First-principles data

At the transition-state theory on r2SCAN+rVV10 level, the reaction Si-O + HF → Si-F + H-O of one molecule with one Si-O bond in Na₂Si₂O₅ in non-crystalline form (one representative site, d(Si–O) = 1.67 Å, ∠Si–O–Si = 128°, attacked Si bound to 4 O, leaving O to 2 Si) (remark: not checked against measurements; a learned potential made the glass; other bonds change too; may be several orders of magnitude too high; the search is unsure in glasses with a metal; the highest of 2 saddles; includes the molecule's move from another atom, where it may react more easily; rough, as the saddle's unstable mode wasn't resolved; no tunnelling or back reaction) shows a log₁₀ k (k in s⁻¹, from the reactant complex, 25 °C) of -15.7.
According to transition-state theory on r2SCAN+rVV10, the reaction Se-Se + H2O → Se-OH + H-Se of one molecule with one Se-Se bond in As₂Se₃ in non-crystalline form (at one 2.36 Å bond picked for a low product, with the attacked Se bonded to 1 Se and 1 As, and the leaving Se to 1 Se and 1 As at an angle of 108° to the bond) (remark: not checked against measurements; a learned potential made the glass; other bonds change too; may be several orders of magnitude too high; the highest of 2 saddles; a higher saddle may lie on the way; no tunnelling or back reaction) has a log₁₀ k (k in s⁻¹, from the reactant complex, 25 °C) of -26.2 and a log10 of the reaction rate per bond in s⁻¹ at 25 °C, in equilibrium with the gas at 1 bar of -26.2.